Task: estimate the r²SCAN result for the Sc-Fe-Co compound Sc4Fe3Co5 (#187).
Answer: spin polarization of the current (negative for minority spin) 41 %, lowest intraband plasma frequency over all polarization directions 2.90 eV, largest principal plasma frequency 3.02 eV, ρλ product 17.4 10⁻¹⁶ Ω m², resistivity–mean free path product along the most favorable axis 17.1 10⁻¹⁶ Ω m² and ρλ figure of merit along the least favorable axis 17.6 10⁻¹⁶ Ω m²

Task: estimate the G0W0 with spin-orbit coupling result for the magnesium cadmium zinc selenide MgCdZn2Se4 (#121).
Answer: calculated band-gap energy 2.70 eV

Task: estimate the r²SCAN result for LaPrSn6 (Fm-3m) (remark: 4f moments left out).
Answer: net magnetic moment μ 0.00 μB/atom

Task: estimate the r²SCAN result for the (10-10) surface of lutetium indium zirconium nitride Lu27In7ZrN35 (#143).
Answer: surface energy per unit area 2.07 J/m2